PET-OMAD-S (machine-learned potential) run on alpha-CTa2, neutral boron interstitial defect (B_i), 27-site supercell, μ_Ta at the Ta-rich limit finished: ΔEf = -0.2 eV
r2SCAN+SOC run on ZrPtIn in F-43m, neutral platinum on the indium site (PtIn), 24-atom simulation cell, with respect to the elemental phases finished: ΔEf = 0.8 eV
PBEsol run on Ti2SiMoC4 in P3m1, neutral titanium vacancy (VTi) (site 2 of 4), 48-atom simulation cell, with respect to the elemental phases finished: ΔEf = 6.3 eV
r2SCAN run on CaMg6Y2 in P-31m, neutral magnesium vacancy (VMg), 54-atom simulation cell, with respect to the elemental phases finished: ΔEf = 1.4 eV
HSE06 run on BaAgInP2 in C2/m, neutral barium vacancy (VBa), 30-atom simulation cell, with respect to the elemental phases (remark: doubtful: it includes the strain energy of another functional's geometry) finished: ΔEf = 4.3 eV
PET-MAD-S 1.6 (machine-learned potential) run on BaAgAuS2 in C2/m, neutral gold vacancy (VAu), 30-atom simulation cell, with respect to the elemental phases finished: ΔEf = 0.6 eV
PBEsol+D3(BJ) run on MgLuAlO4 in R3m, neutral O vacancy (next to 1 Al and 3 Mg), 28-atom cell, from the pure elements (remark: doubtful: it includes the strain energy of another functional's geometry) finished: ΔEf = 6.6 eV
PBEsol run on Mg2Pb5S7 in C2/m, neutral sulfur on the lead site (SPb) (site 2 of 3), 42-atom simulation cell, with respect to the elemental phases finished: ΔEf = 2.7 eV
PBEsol run on palladium monoselenide in R3m, neutral selenium vacancy (VSe), 30-site supercell, μ_Se at the Se-rich limit finished: ΔEf = 1.7 eV
MACE-MPA-0+D3(BJ) (machine-learned potential) run on GaAlSeS in P3m1, neutral sulfur on the selenium site (SSe), 36-atom simulation cell, with respect to the elemental phases finished: ΔEf = -0.3 eV
HSE06 run on Ga5BAs6 in Cm, neutral arsenic vacancy (VAs) (site 3 of 6), 72-atom simulation cell, with respect to the elemental phases (remark: doubtful: it includes the strain energy of another functional's geometry) finished: ΔEf = 3.4 eV
PBEsol run on SrPdF6 in R-3, neutral fluorine vacancy (VF), 32-atom simulation cell, with respect to the elemental phases finished: ΔEf = 2.7 eV